First-principles data

formula & symmetry & case & theory & remark & surface energy [J/m2] \\
\hline
orthorhombic iridium monosilicide(110) surface & - & 5.6 Å film & HSE & doubtful: it includes the strain energy of another functional's geometry & 2.38 \\
Sc4BBr3Cl2(010) surface & C2/m & 3.6 Å film & r²SCAN & - & 0.74 \\
Ru2IrSi3(110) surface & P4/mmm & 10.4 Å film & r2SCAN+SOC & - & 0.88 \\
Pt7SnSb2 & I4/mmm & (100) surface, 7.9 Å film & GGA-PBEsol & - & 1.43 \\
Zr3Co2Cu(110) surface & P4/mmm & 4.5 Å film & r²SCAN & - & 1.52 \\
LiMgPdSn-type TiFeCoSn(110) surface & - & 6.3 Å film & r2SCAN+rVV10 & doubtful & 1.97 \\
AuO & C2/c & (001) surface, 5.1 Å film & LDA & doubtful: it includes the strain energy of another functional's geometry & 1.24 \\
lanthanum orthoantimonate(001) surface & C2/c & 6.1 Å film & HSE & - & 1.06 \\
SrCuGaN(100) surface & P4/nmm & 3.7 Å film & rev-vdW-DF2 & doubtful: it includes the strain energy of another functional's geometry & 1.01 \\
Co3Zn(11-20) surface & P-6m2 & 5.0 Å film & HSE & doubtful: it includes the strain energy of another functional's geometry & 1.39 \\
Ga2AlPAs2(010) surface & Imm2 & 5.9 Å film & vdW-DF2 & doubtful: it includes the strain energy of another functional's geometry & 0.72 \\
dicobalt silicide(110) surface & Pnma & 4.4 Å film & GGA-PBEsol & - & 2.83 \\
InSb2Se & P-1 & (010) surface, 13.9 Å film & LDA & doubtful: it includes the strain energy of another functional's geometry & 0.12 \\
Cs2SrZn2Se4(010) surface & C2/m & 8.5 Å film & GGA-PBEsol & - & 0.45 \\
AgCuAl2Se4 & I-42m & (100) surface, 14.0 Å film & r2SCAN+D3(BJ) & doubtful: it includes the strain energy of another functional's geometry & 1.14 \\
Zr4NbN4 & I4/m & (100) surface, 10.6 Å film & HSE & doubtful: it includes the strain energy of another functional's geometry & 2.17 \\